DFT results

r²SCAN+rVV10 gives the reaction InCH3(g) + H* → InH(CH3)* (insertion in a surface bond) at a surface N atom on H-covered InN(000-1) (H on three top atoms in four, 1.30 nm² cell) a bond distance of the new In-N bond in the product state of 2.29 Å and a bond distance of the new In-H bond in the product state of 1.75 Å.